Simulation summary

crystal & case & theory & V 3d character of the excess-electron orbital in the relaxed anion [%] & N 2p character of the excess-electron orbital in the relaxed anion [%] & Cl 3p character of the excess-electron orbital in the relaxed anion [%] & RMS radius of the excess-electron orbital in the relaxed anion [angstrom] \\
\hline
gaseous VCl3(NEt2) & name: trichloro(diethylamido)vanadium & ωB97M-V//ωB97X-D3(BJ) & 57 & 21 & 14 & 1.6 \\